Calculated properties

A substitutional Sn impurity at the Nb site (Sn$_{Nb}$) in orthorhombic intermetallic Ta$_{2}$NbWMo$_{2}$ [Cmm2] (1/4 substitution) was studied in r²SCAN, where its lattice constant a equals 3.224 Å, its lattice constant b equals 4.629 Å, its lattice constant c equals 13.55 Å, its mean distance from the doped site to its 8 nearest neighbours equals 2.831 Å and its change in volume per atom equals 0.821 %.
orthorhombic tungsten tetraboride [Immm] (with +1.5% equibiaxial strain applied parallel to (001)) was studied in PBEsol, where its lattice constant a equals 3.002 Å, its lattice constant b equals 5.026 Å and its lattice constant c equals 5.754 Å.